HSE06-D3(BJ)//r²SCAN+rVV10 predicts that the reaction O-H* + Si(OMe)4 + MeNH2 → O-Si(OMe)3* + MeOH + MeNH2 (first ligand exchange) on α-cristobalite SiO2(101) with 4.9 single silanols per nm² (1.63 nm² cell) has a computed HOMO–LUMO gap of the thin slab before reaction (including surface states) of 7.75 eV, a slab HOMO energy vs. vacuum before reaction of -9.20 eV, a vacuum-aligned lowest empty level of the slab before the surface reaction of -1.44 eV, a computed thin-slab band gap including surface states after the reaction and removal of any gaseous product of 7.33 eV, a position of the slab's highest filled level on the vacuum scale following the reaction and release of any volatile product of -8.16 eV and an E_LUMO of the reacted slab vs. vacuum (any gas-phase product removed) of -0.82 eV.